PBEsol run on Ba2ZrSnO6 (P4/mmm), Sr_Ba center, 1-in-6 replacement finished: substitution energy E_sub = 0.25 eV
r2SCAN run on Li4Co3OF8 (Cm), Fe_Co center (site 2 of 3), 1-in-9 replacement finished: substitution energy E_sub = -0.27 eV
PET-OMAD-S (machine-learned potential) run on corundum-type In2O3 (R-3c), W_In center, 1-in-12 replacement finished: substitution energy E_sub = 1.21 eV
PBEsol run on TiAu4 (C2/m), Mn_Ti center, 1-in-6 replacement (remark: doubtful: it includes the strain energy of another functional's geometry) finished: substitution energy E_sub = 1.13 eV
WC run on BaAlSiH (P3m1), Ti_Al center, at a (0001) biaxial strain of +0.5% (ordered structure's axes), site fraction 1/9 (remark: doubtful: it includes the strain energy of another functional's geometry) finished: substitution energy E_sub = 1.16 eV
LDA run on HfGa2-type TiAl2, Zn_Al center (next to 6 Al and 6 Ti), 1-in-16 replacement finished: substitution energy E_sub = 0.27 eV
PBE+D3(BJ) run on InSb, Si_In center, 1-in-16 replacement (remark: doubtful: it includes the strain energy of another functional's geometry) finished: substitution energy E_sub = 0.97 eV
SevenNet-0+D3(BJ) (machine-learned potential) run on thortveitite (Sc2Si2O7) (C2/m), Sb_Si center, 1-in-6 replacement finished: substitution energy E_sub = 6.31 eV